Calculations on Pt5Ni3 (space group Cmm2) with MACE-MPA-0 (machine-learned potential) yield a shear modulus (Hill average) of 69.14 GPa, a Young's modulus (Hill average) of 188.5 GPa, a Poisson's ratio (Hill average) of 0.363, a longitudinal speed of sound in a polycrystal of 4.367 km/s, a transverse speed of sound in a polycrystal of 2.022 km/s and an elastic Debye temperature of 280.5 K.
With GGA-PBE, we obtain for Ba2Hf2N3H3 (space group P-4m2) a volume of 15.2 Å³ per atom.